compound  symmetry  system  method  remark  result
CdCu2GeS3Se  Cm  (0 1 0) surface, outermost layer half a layer of CuS, subsurface CuS, from the bulk band edges  DFT (r2SCAN)  -  ionization potential 5.6 eV
GeI6K2O18  R-3  Cl_{O}, 18f (0.05, 0.57, 0.36)  r²SCAN with HSE06 band edges  further charges may be stable  transition level ε(+/-) measured from the VBM 2.88 eV; transition level ε(+/-) measured down from the CBM 1.65 eV